crystal  space group  case  functional  remark  result
MoRu$_3$Al$_2$ (101)  P4/mmm  slab thickness = 8.5 Å  DFT (LDA)  doubtful: it includes the strain energy of another functional's geometry  surface energy 3.17 J/m2
Ga$_3$AlN$_3$P  Pm  -  hybrid DFT (HSE06)  -  calculated widest gap near the Fermi level 0.784 eV; calculated gap between filled and empty levels 0.784 eV
KHBr$_2$  P6$_3$/mmc  -  DFT-PBEsol  -  calculated widest gap near the Fermi level 4.587 eV; calculated gap between filled and empty levels 4.587 eV
WTi$_2$VC$_4$ (010)  C2/m  slab thickness = 7.5 Å  hybrid DFT (HSE06)  -  calculated band gap 0.00 eV
ZrCu2Ga  P63/mmc  -  r²SCAN+SOC  -  density of states within about 0.4 eV of the Fermi level 0.408 states/eV per atom
Pb3SnSSe3  R3m  neutral Se-on-Pb antisite (site 2 of 3), 32-atom cell, from the pure elements  DFT (r2SCAN)  -  formation energy 2.58 eV
delta-AuSn  P63/mmc  Y substituting for Au, 1 in 16  DFT (r2SCAN)  -  density of states within about 0.4 eV of the Fermi level 0.369 states/eV per atom
BaGa  I4/mmm  Sn at the Ga position (Sn$_{Ga}$), 25% Sn doping  optB88-vdW  doubtful: the cells may differ in a second way, such as a distortion that only some of them made, so their differences needn't come from the stated change  density of states within about 0.4 eV of the Fermi level 0.707 states/eV per atom
RhZn$_2$Ga  P6$_3$/mmc  -  DFT (r2SCAN)  -  lattice constant a 4.184 Å; lattice constant c 7.972 Å; density 8.337 g/cm³; mean distance to the nearest neighbour 2.505 Å; shortest distance between two atoms 2.416 Å
Ag3PtF7  Cm  neutral Pt-on-Ag antisite (8-fold site), 33-atom cell, from the pure elements  MACE-MPA-0 (machine-learned potential)  -  formation energy 2.51 eV
Li2O  P42/mnm  -  HISS  -  calculated smallest direct gap 5.971 eV
La$_8$Bi$_3$Te$_4$Se  R$\bar{3}$m  I at the Te position (I$_{Te}$) (site 2 of 2), substituted fraction x = 1/8  DFT (r2SCAN)  -  density of states within about 0.4 eV of the Fermi level 0.569 states/eV per atom